compound & symmetry & case & method & on-site force constant of Al (softest direction) [eV/Å²] & on-site force constant of Al (intermediate direction) [eV/Å²] & on-site force constant of Al (stiffest direction) [eV/Å²] \\
\hline
bixbyite In2O3 & Ia-3 & Al on In's site, S6-symmetric In site, neutral & hybrid DFT (HSE06) & 10.5 & 13.2 & 13.2 \\